First-principles data

* Ir (Fm-3m), jump of one solute Ta atom into a neighboring Ir vacancy, 2.72 Å jump with fractional vector 0, 0.5, 0.5: LAK + a wind-force scattering model (remark: the same calculation in r2SCAN missed its lab check; its sign is often wrong in transition metals) electromigration wind-force coefficient K, Z*_wind × ρ, with j parallel to the jump vector (negative = force in the direction of electron flow) 119 μΩ·cm
* Ru (P63/mmc), jump of one solute Zn atom into a neighboring Ru vacancy, 2.7 Å jump with fractional vector 1, 1, 0: RPBE + a wind-force scattering model (remark: the same calculation in r2SCAN missed its lab check; its sign is often wrong in transition metals) electromigration wind-force coefficient K, Z*_wind × ρ, with j parallel to the jump vector (negative = force in the direction of electron flow) 38 μΩ·cm
* cubic Au (gold) (Fm-3m), Mn solute–vacancy exchange jump into a neighboring Au site, d = 2.92 Å, Δ(x, y, z) = (0, 0.5, 0.5) in fractional coordinates: r²SCAN + a wind-force scattering model (remark: this method missed its lab check; the calculated sign isn't robust) electromigration wind-force coefficient K, Z*_wind × ρ, with j parallel to the jump vector (negative = force in the direction of electron flow) -17 μΩ·cm
* cubic Mo (molybdenum) (Im-3m), Ru solute–vacancy exchange jump into a neighboring Mo site, d = 2.73 Å, Δ(x, y, z) = (0.5, 0.5, 0.5) in fractional coordinates: LAK + a wind-force scattering model (remark: the same calculation in r2SCAN missed its lab check; its sign is often wrong in transition metals) electromigration wind-force coefficient K, Z*_wind × ρ, with j parallel to the jump vector (negative = force in the direction of electron flow) -148 μΩ·cm
* TiSi2 (Fddd), jump of one host Si atom into a neighboring Si vacancy, 2.52 Å jump with fractional vector 0.25, 0.07, 0.25, with a the shortest axis and c the longest: PBEsol + a wind-force scattering model (remark: the same calculation in r2SCAN missed its lab check; its sign is often wrong in transition metals) electromigration wind-force coefficient K, Z*_wind × ρ, with j parallel to the jump vector (negative = force in the direction of electron flow) -32 μΩ·cm
* Ag (Fm-3m), jump of one solute Pt atom into a neighboring Ag vacancy, 2.9 Å jump with fractional vector 0, 0.5, 0.5: r²SCAN + a wind-force scattering model (remark: this method missed its lab check) electromigration wind-force coefficient K, Z*_wind × ρ, with j parallel to the jump vector (negative = force in the direction of electron flow) -230 μΩ·cm
* cubic Cu (copper) (Fm-3m), Ni solute–vacancy exchange jump into a neighboring Cu site, d = 2.53 Å, Δ(x, y, z) = (0, 0.5, 0.5) in fractional coordinates: RPBE + a wind-force scattering model (remark: the same calculation in r2SCAN missed its lab check) electromigration wind-force coefficient K, Z*_wind × ρ, with j parallel to the jump vector (negative = force in the direction of electron flow) -164 μΩ·cm
* cubic W (wolfram) (Im-3m), Ta solute–vacancy exchange jump into a neighboring W site, d = 2.74 Å, Δ(x, y, z) = (0.5, 0.5, 0.5) in fractional coordinates: PBEsol + a wind-force scattering model (remark: the same calculation in r2SCAN missed its lab check; its sign is often wrong in transition metals) electromigration wind-force coefficient K, Z*_wind × ρ, with j parallel to the jump vector (negative = force in the direction of electron flow) 67 μΩ·cm
* Mo3Si (Pm-3n), jump of one host Mo atom into a neighboring Mo vacancy, 2.44 Å jump with fractional vector 0, 0, 0.5: RPBE + a wind-force scattering model (remark: the same calculation in r2SCAN missed its lab check; the calculated sign isn't robust; its sign is often wrong in transition metals) electromigration wind-force coefficient K, Z*_wind × ρ, with j parallel to the jump vector (negative = force in the direction of electron flow) 36 μΩ·cm
* cubic Rh (metallic rhodium) (Fm-3m), Ge solute–vacancy exchange jump into a neighboring Rh site, d = 2.69 Å, Δ(x, y, z) = (0, 0.5, 0.5) in fractional coordinates: PBEsol + a wind-force scattering model (remark: the same calculation in r2SCAN missed its lab check; its sign is often wrong in transition metals) electromigration wind-force coefficient K, Z*_wind × ρ, with j parallel to the jump vector (negative = force in the direction of electron flow) 60 μΩ·cm
* trigonal Al3Pd2 (P-3m1), exchange of a host Pd atom with a neighboring Pd vacancy, d = 4.3 Å, Δ(x, y, z) = (0.33, 0.67, 0.69) in fractional coordinates: LAK + a wind-force scattering model (remark: the same calculation in r2SCAN missed its lab check; its sign is often wrong in transition metals; the jump passes through an intermediate minimum) electromigration wind-force coefficient K, Z*_wind × ρ, with j parallel to the jump vector (negative = force in the direction of electron flow) -233 μΩ·cm
* tetragonal Al3Zr (zirconium trialuminide) (I4/mmm), exchange of a host Zr atom with a neighboring Zr vacancy, D0_23, d = 4 Å, Δ(x, y, z) = (0, -1, 0) in fractional coordinates: LAK + a wind-force scattering model (remark: the same calculation in r2SCAN missed its lab check; may depend on the cell's size; the crystal distorts easily, so it may depend on the cell; another atom leaves its site on the way; its sign is often wrong in transition metals; the jump passes through an intermediate minimum) electromigration wind-force coefficient K, Z*_wind × ρ, with j parallel to the jump vector (negative = force in the direction of electron flow) -315 μΩ·cm